When Sc4SnSiS2 in I-4m2 is calculated with r²SCAN, the formation enthalpy is -1.37 eV/atom. We ran SevenNet-l3i5 (machine-learned potential) on Ag2CuGeSe4 in I-4 and found that its formation enthalpy is -0.19 eV/atom. We ran vdW-DF-cx on SnGe12Pb3 in Pm (remark: doubtful: it includes the strain energy of another functional's geometry) and found that its formation enthalpy is 0.15 eV/atom. When LaCuGe in P-6m2 is calculated with WC, the lowest ω_opt(Γ) (< 0 if imaginary) is 92.15 1/cm. We ran r²SCAN on monoclinic Cd₅BeS₃Te₃ in Cm ((001) in-plane biaxial strain of -1.2%) and found that its electron effective mass is 0.15 m_e. When orthorhombic MnFe₂Si₃ in Cmmm (same cell size and shape as MnFe₂Ge₃) is calculated with r²SCAN, the calculated energy band gap is 0.00 eV. We ran PBEsol+D3(BJ) on monoclinic AsOF in Cc and found that its mh* (harmonic average over directions) is 1.662 m_e. We ran GGA-PBEsol on Ru7Co in P-6m2 and found that its magnetic moment is 0.12 μB/atom.